First-principles data

SrPdSb (#194) by PET-OMAD-S (machine-learned potential) => B0 57 GPa